First-principles data

| Formula | Symmetry | Functional | avg. NN distance at the Cu site (12 neighbors) [angstrom] |
|---|---|---|---|
| intermetallic CuAl3 | No. 11 | DFT (r2SCAN) | 2.701 |
| intermetallic CuPdIn | No. 12 | DFT (r2SCAN) | 2.807 |